Calculated properties

[r²SCAN+rVV10//rev-vdW-DF2] Ta(NH3)Br2(ads) → Ta(NH3)Br(ads) + Br(ads) on ε-TaN(10-11) (N termination) (remark: the same calculation in rev-vdW-DF2 missed its lab check): forward activation barrier from the adsorbed reactant = 0.11 eV
[DD-r²SCAN] zinc-blende SiGe, Co replacing Si, ordered alloy, ground-state structure in each charge state (remark: not checked against measurements): relaxation volume at charge -1, Fermi level at the top of the valence band = -1.4 Å3, defect relaxation volume in charge state -1 at EF = E_CBM = 1.3 Å3, lower bound over defect orientations of the formation energy change per unit tensile biaxial strain in the (001) plane, charge -1, Fermi level at VBM = -10 meV/%, upper bound over defect orientations of the formation energy change per unit tensile biaxial strain in the (001) plane, charge -1, Fermi level at VBM = 48 meV/%, minimum ∂E_form/∂ε over orientations, uniaxial tension along [110] with lateral relaxation, charge state -1, Fermi level at Ev = -5 meV/%, strain coefficient of the formation energy (tension positive) for uniaxial loading along [110] with free lateral relaxation, most positive over orientations, charge -1, Fermi level at EV = 23 meV/%
[LAK with a full core hole on r²SCAN geometries] amorphous InGaZnO_x (In/Ga/Zn molar ratio 5/1/6), O atom (neighbours Zn at 1.98 Å (which has 4 O), In at 2.10 Å (6 O), In at 2.15 Å (6 O), In at 2.28 Å (6 O)), pristine, quenched model 3, 1 eV broadening, energies calibrated against the measured ZnO peak (remark: not checked against measurements; a learned potential made the glass): O K-edge XAS peak cross-section (1st of 4 peaks) = 0.84 Mb, cross section at the 2nd of 4 maxima in the O K-edge NEXAFS = 0.76 Mb, photoabsorption cross-section σ at the 3rd of 4 O K-edge peaks = 0.70 Mb, O K-edge XAS intensity at the top of peak 4 of 4 (as a cross section) = 0.31 Mb
[r²SCAN] amorphous-phase In2O3, O atom (bonded to 4 In; 3.58 Å from the defect) at interstitial H (charge -1; as a hydroxyl; nearest metals In at 2.6 Å, In at 2.7 Å, In at 2.7 Å, In at 2.8 Å and In at 2.9 Å) (remark: not checked against measurements; a learned potential made the glass; it may ionize in a larger cell; metals trap two of the electrons, and in HSE06 such forms are almost never as stable as charge +1; without the cell's charged background, about 0.2 eV higher per unit of positive charge; with the core hole its sign may differ): O 1s BE shift (initial state only) vs. mean O BE of the defect-free film = -0.34 eV, initial-state O 1s core-level binding energy shift relative to the same atom in the defect-free structure = 0.13 eV
[r²SCAN+rVV10] otherwise H-covered Si(110), reaction Ge2H6(g) → GeH3* + GeH3* (dissociative adsorption) at two bonded surface atoms (bare Si and bare Si), 1.25 nm² cell (remark: other bonds change too; the product isn't quite the equation's): zero-point vibrational contribution to the energy of reaction, with the separated reactants as the zero of energy and the product as the final state = 0.00 eV
[HSE] β-trisilicon tetranitride (space group P6_3/m, hexagonal), Ge-vacancy pair (Ge_Si–v_Si), most stable geometry for each charge state (remark: the supercell may bias an open shell's anisotropy; not checked against measurements): shift of the defect formation energy on -1.5% hydrostatic volume change, q = -1, Fermi level pinned at the valence band maximum = 45 meV, shift of the defect formation energy on +1.5% hydrostatic volume change, q = -1, Fermi level pinned at the valence band maximum = -66 meV, change in defect formation energy at +2% biaxial strain in the (001) plane for charge state -1, with the Fermi level at the VBM = -108 meV, formation energy at -1% strain under [100] uniaxial stress relative to the unstrained crystal, charge state -1, energetically most favourable orientation, Fermi level at the valence band maximum = -109 meV, formation energy at +1% strain under [100] uniaxial stress relative to the unstrained crystal, charge state -1, energetically most favourable orientation, Fermi level at the valence band maximum = -63 meV
[transition-state theory on optB88-vdW//r²SCAN+rVV10] clean Ru(0001), reaction RuCpEt(CO)2 → C9H9O2Ru* + H* (by C-H scission; RuCpEt(CO)2 = dicarbonyl(cyclopentadienyl)(ethyl)ruthenium) at a full inhibitor layer of acetylacetone (enol) (bound by Hacac → C5H7O2* + ½ H2; 2.5 per nm²), 10 Pa gas pressure, 1.57 nm² cell (remark: not checked against measurements; the inhibitors move aside, over an unknown barrier; with estimated vibrations): kB T² d ln k/dT for the reaction from the adsorbed state at 250 °C = 1.07 eV, log10 of the first-order rate constant for reaction of the adsorbed species, in s⁻¹, at 250 °C = 0.7, log kb (base 10, backward reaction, s⁻¹) at 250 °C = 7.5, base-10 logarithm of the reactive sticking coefficient, 250 °C = -9.3
[transition-state theory on rev-vdW-DF2//r²SCAN+rVV10] amorphous SiO2 with 4.1 Si-CH3 groups/nm², reaction Hf(MeCp)2Me(OMe) → Hf(MeCp)2(OMe)* + Me* (opening one of the surface's Si-O bonds; Hf(MeCp)2Me(OMe) = methoxo(methyl)bis(methylcyclopentadienyl)hafnium), 10 Pa gas pressure, 1.45 nm² cell (remark: this method missed its lab check on sticking probabilities; a lower path may exist; may include the release of crowding strain; one patch of a glass that a learned potential made; the slab may have a lower form): kB T² d ln k/dT for the reaction from the adsorbed state at 250 °C = 2.08 eV, log10 of the first-order rate constant for reaction of the adsorbed species, in s⁻¹, at 250 °C = -9.5, log kb (base 10, backward reaction, s⁻¹) at 250 °C = -10.2, base-10 logarithm of the reactive sticking coefficient, 250 °C = -22.5
[r²SCAN] monoclinic (P21/c) HfO2 with Y on 6.25% of the cation sites, Ti on 3.12% of the cation sites and compensating vacancies on 1.56% of the O sites, stress-free, one quasi-random Hf29Y2TiO63 cell (remark: not checked against measurements): min(apc, bpc, cpc) = 5.141 Å, intermediate edge length of the pseudocubic cell = 5.188 Å, largest pseudocubic lattice parameter = 5.300 Å
[RPBE//r²SCAN+rVV10] Ir(111) with 1.0×10¹⁴ cm⁻² Cl adsorbed on the terrace, etch step *IrCl2 + *Cl → IrCl3(g) (the Ir is an adatom, and takes Cl from the terrace), periodic surface cell, 1.02 nm² in area (remark: not checked against measurements; other bonds change too; the open-shell product is less sure): energy to desorb the gaseous product = 2.23 eV, negative of the adsorption energy of the gaseous product in its most stable adsorbed form found = 2.80 eV
[ωB97M-V//ωB97X-D3(BJ)] gas-phase electron-impact dissociative ionization RuO2H + e⁻ → O⁺ + Ru(O)H + 2e⁻ (remark: not checked against measurements): reaction threshold energy from thermochemistry at 0 K = 18.66 eV
[ωB97M-V/C-PCM//B3LYP-D4] reaction H2O2 + SiH(GeH3)2(SiH3) → H2O + SiH(GeH3)2(OSiH3) in aqueous solution, 1 mol dm⁻³ in pure water, undissociated forms, no explicit solvent (remark: checked against only a few measurements): Gibbs free energy of reaction at 25 °C = -483.1 kJ mol⁻¹
[LAK on r²SCAN geometries] amorphous InGaZnO_x (In/Ga/Zn molar ratio 1/1/2), O atom (neighbours Zn at 1.94 Å (which has 4 O), Zn at 1.95 Å (4 O), In at 2.19 Å (6 O), In at 2.23 Å (6 O); 4.45 Å from the defect) at interstitial H (charge 0; as H on metal; nearest metals Zn at 1.7 Å, In at 1.8 Å, Zn at 2.7 Å, Ga at 3.3 Å and In at 3.4 Å) (remark: a learned potential made the glass; the structure isn't a minimum in HSE06; this form is never the stable one in HSE06): site-projected s spin magnetisation (PAW sphere) = 0.002 electrons, p-electron spin moment of the atom within its PAW sphere = 0.106 electrons
[PBEsol on HSE06 geometries] monoclinic zirconium(IV) oxide (space group P2_1/c, monoclinic), N replacing O, charge 0, spin 1/2, on the O site with 3 Zr at a mean 2.09 Å, about C1 symmetry, nucleus: O with 3 Zr at 2.05 to 2.15 Å, 2.83 Å from the atom with the most spin (remark: this charge is never the stable one; the sign means little, as η is near 1): nuclear quadrupole coupling constant of ¹⁷O = -0.17 MHz
[scalar-relativistic r²SCAN] isolated Rb⁰–Ir⁰ atom pair, most stable electronic state found within the spin-unrestricted approach: expectation value of the S² operator with the atoms 0.35 Å apart = 6.05, expectation value of the S² operator with the atoms 0.4 Å apart = 2.01, expectation value of the S² operator with the atoms 0.45 Å apart = 0.00, expectation value of the S² operator with the atoms 0.5 Å apart = 0.00, expectation value of the S² operator with the atoms 0.6 Å apart = 0.00, expectation value of the S² operator with the atoms 0.7 Å apart = 0.00
[ωB97M-V//r²SCAN+rVV10 with a CCSD(T) cluster correction] germanium (100)-(2×1) surface passivated with one OH and one H per dimer, OH groups in a line on one side of the dimer row, reaction O-H* + SiH3(NiPr2) → O-SiH3* + HNiPr2 (first ligand exchange), slab model with a 1.28 nm² lateral cell (remark: r2SCAN+rVV10 missed its lab check on barriers; a higher saddle may lie on the way; the by-product is still bonded): reverse barrier height with respect to the products in their adsorbed state = 0.40 eV
[HSE06 ΔSCF on r²SCAN geometries] amorphous InGaZnO4 generated with a cooling rate of 270 K/ps, Zn atom (neighbours O at 1.94, 2.02, 2.05, 2.15 and 2.19 Å; nearest metal Ga at 2.75 Å), pristine structure from quench run 8 (remark: not checked against measurements; a learned potential made the glass): ΔBE(Zn 2p) relative to the Zn mean in the defect-free film = -0.26 eV
[LDA on rescaled PBEsol geometries] titanium(III) nitride (space group Fm-3m, cubic), ledge along [010] on the (100)-oriented surface, non-reconstructed (501) vicinal slab, 1 ML step height, 10.5 Å terrace width (remark: the same calculation in r2SCAN+rVV10 missed its lab check): energy to form one repeat length of step edge = 1100 meV, step line energy = 263.0 meV/Å
[B2GP-PLYP-D3(BJ)//ωB97X-D3(BJ)] gas-phase electron-impact dissociative ionization ZrCl4(PH3) + e⁻ → Cl⁺ + ZrCl3(PH3) + 2e⁻ (remark: not checked against measurements): reaction threshold energy from thermochemistry at 0 K = 17.66 eV
[r²SCAN+rVV10//rev-vdW-DF2] reaction Ni(iPr-amd)2* → Ni(iPr-amd)* + iPr-amd* on Ni-terminated δ-Ni2Si(100) (axes b < a < c), iPr-amd: N,N'-diisopropylacetamidinate (remark: this method puts whole depositions too far uphill): reaction energy with each species adsorbed separately = -1.83 eV
[GGA-PBEsol] a CuInP2S6-type monolayer of CuInP2Se6 in its polar form, the polar form is taken with its dipole pointing up, in an applied vertical field D/ε0, positive upward, atoms held fixed, steps are vacuum above minus below, without the applied field's own drop (remark: not checked against measurements): potential step ΔV under a vertical field of 2 V/nm = 1428.6 mV
[rev-vdW-DF2] Al-terminated Al3Ti(110) surface with one Al atom at 5.4 Å depth replaced by P (remark: this method missed its lab check on pure metals): energy change on replacing one aluminum atom with phosphorus drawn from gaseous PH3 less 3/2 H2, the removed atom going to solid aluminum = -0.68 eV
[HSE06 ΔSCF on r²SCAN geometries] sapphire (aluminum(III) oxide), C-O pair (C_Al–O_i), charge -3, atom: Al with 5 O at 1.76 to 2.27 Å and 1 C at 1.86 Å, 1.9 Å from the defect (remark: such values missed their lab check, which had only other elements): ΔEB(Al 2p) relative to the perfect crystal = -1.96 eV
[CCSD(T)//ωB97X-D3(BJ)] gaseous TiCl3I, name: trichloroiodotitanium (remark: not checked against measurements): IE_ad = 9.76 eV